Simulation summary

Formula	Symmetry	System	Theory	Remark	Li–As nearest-neighbour bond length for charge -1 [Å]	Displacement of Li from the lattice site in charge state -1 [Å]
luzonite Ga3AlAs4	P-43m	Li on Al's site, an ordered alloy	r2SCAN meta-GGA	this charge state isn't settled	2.42	0.05